DFT results

tetragonal Mn2Co2Ni2InAl in P-4m2, #115; r2SCAN meta-GGA; free-carrier plasma frequency 5.14 eV; root-mean-square Fermi velocity 6.92 ×10⁵ m/s; λ × ρ_0 14.1 ×10⁻¹⁶ Ω m²; min. plasma freq. 5.13 eV; plasma frequency along the direction where it is highest 5.16 eV; product of resistivity and electron mean free path along the most favourable axis 13.9 ×10⁻¹⁶ Ω m²
cubic Ca-Ti-Al compound CaTi2Al20 in Fd-3m, #227; r2SCAN meta-GGA; free-carrier plasma frequency 2.91 eV; root-mean-square Fermi velocity 4.14 ×10⁵ m/s; λ × ρ_0 27.8 ×10⁻¹⁶ Ω m²
orthorhombic Nb-Cr-Fe compound NbCrFe in Imma, #74; r2SCAN meta-GGA; free-carrier plasma frequency 2.36 eV; root-mean-square Fermi velocity 1.80 ×10⁵ m/s; λ × ρ_0 17.5 ×10⁻¹⁶ Ω m²; min. plasma freq. 2.01 eV; plasma frequency along the direction where it is highest 2.78 eV; product of resistivity and electron mean free path along the most favourable axis 13.1 ×10⁻¹⁶ Ω m²
monoclinic Ta-V-Ga compound TaV2Ga2 in C2/m, #12; r2SCAN meta-GGA; free-carrier plasma frequency 3.38 eV; root-mean-square Fermi velocity 3.61 ×10⁵ m/s; λ × ρ_0 16.6 ×10⁻¹⁶ Ω m²; min. plasma freq. 2.69 eV; plasma frequency along the direction where it is highest 3.72 eV; product of resistivity and electron mean free path along the most favourable axis 14.2 ×10⁻¹⁶ Ω m²
rhombohedral Nb-Mo compound Nb3Mo4 in R-3, #148; r2SCAN meta-GGA; free-carrier plasma frequency 7.65 eV; root-mean-square Fermi velocity 8.36 ×10⁵ m/s; λ × ρ_0 7.28 ×10⁻¹⁶ Ω m²; min. plasma freq. 7.58 eV; plasma frequency along the direction where it is highest 7.80 eV; product of resistivity and electron mean free path along the most favourable axis 6.94 ×10⁻¹⁶ Ω m²
La3Mg2 in I4/mmm; r2SCAN meta-GGA; free-carrier plasma frequency 2.55 eV; root-mean-square Fermi velocity 3.07 ×10⁵ m/s; λ × ρ_0 25.1 ×10⁻¹⁶ Ω m²; min. plasma freq. 0.94 eV; plasma frequency along the direction where it is highest 3.06 eV; product of resistivity and electron mean free path along the most favourable axis 18.1 ×10⁻¹⁶ Ω m²
orthorhombic Ag-Sn compound AgSn5 in Cmmm, #65; r2SCAN meta-GGA; free-carrier plasma frequency 7.80 eV; root-mean-square Fermi velocity 11.6 ×10⁵ m/s; λ × ρ_0 9.98 ×10⁻¹⁶ Ω m²; min. plasma freq. 5.53 eV; plasma frequency along the direction where it is highest 9.13 eV; product of resistivity and electron mean free path along the most favourable axis 7.52 ×10⁻¹⁶ Ω m²
cubic Mg-Ti-Rh-Pt compound MgTiRhPt in F-43m, #216; r2SCAN meta-GGA; free-carrier plasma frequency 4.74 eV; root-mean-square Fermi velocity 4.22 ×10⁵ m/s; λ × ρ_0 9.73 ×10⁻¹⁶ Ω m²